When the initial uptake of tricarbonyl(2,3-dimethylbutadiene)ruthenium after the inhibitor trimethoxy(propyl)silane (100 Pa; a full layer wherever it stays) on uncovered Ru(0001) compared with a SiOCH surrogate, methylated amorphous SiO₂ carrying 2.8 Si-bound CH₃ and 1.4 OH per nm² (precursor pressure of 10 Pa) is calculated with transition-state theory on optB88-vdW//r2SCAN+rVV10 (no better than guessing on published processes) (remark: r2SCAN+rVV10 missed its lab check on sticking probabilities; first steps on ideal surfaces, not a film's selectivity; one patch of a glass that a learned potential made; the slab may have a lower form; this approach missed its lab check on selectivity; uptake on Ru(0001) may be too high; uptake on SiOCH may be too low), the log10 of the uptake rate on Ru(0001) over that on SiOCH (150 °C) is -7.4.